Calculated properties

| crystal | space group | case | theory | remark | result |
|---|---|---|---|---|---|
| Sn2CSi5 | Cm | - | MACE-MPA-0 (machine-learned potential) | - | bulk modulus K 66 GPa |
| AuCuCl₂ | R3m | at a pressure of 1.5 GPa | PET-MAD-S 1.6 (machine-learned potential) | - | V/N 21 A^3/atom |
| MnI2 | - | sheet, on the lattice of MgI2 | WC | - | largest local magnetic moment (spin contribution) 4.461 Bohr magnetons |
| ordered SnS₀.₂Se₀.₂Te₀.₆ | I4mm | - | PET-OMAD-S (machine-learned potential) | without LO-TO splitting | highest Γ-point phonon frequency 173 1/cm |